DFT results

[LDA] ZrTi5C6 (space group #164), N(C) defect (site 1 of 3), 1 out of 24 (remark: doubtful: it includes the strain energy of another functional's geometry): substitution energy = -3.11 eV
[MACE-MPA-0 (machine-learned potential)] TiMo6Al (space group Pm-3), Ge substituting for Al, 1 in 4: substitution energy = 0.22 eV
[HSE06] Ga2AlBAs4 (space group #8), C(As) defect (site 1 of 4), 1 out of 36 (remark: doubtful: it includes the strain energy of another functional's geometry): substitution energy = 2.05 eV
[r2SCAN] Ta2VRh (space group P42/mmc), Ti substituting for Ta, 1 in 16: substitution energy = -0.40 eV
[BEEF-vdW] CsCl-type RuSi (space group Pm-3m), Cu substituting for Ru, 1 in 16 (remark: doubtful: it includes the strain energy of another functional's geometry): substitution energy = 2.55 eV
[HSE06] Mg3Au2Zn4 (space group #12), Cd(Zn) defect (next to 2 Au, 6 Mg and 2 Zn), 1 out of 16 (remark: doubtful: it includes the strain energy of another functional's geometry): substitution energy = -0.11 eV
[r2SCAN] triclinic CaGe2O5, Mn(Ge) defect (site 3 of 3), 1 out of 8: substitution energy = 0.80 eV
[r2SCAN] Hg2Zn3SeTe4 (space group #8), I(Te) defect (site 3 of 4), 1 out of 12: substitution energy = 0.83 eV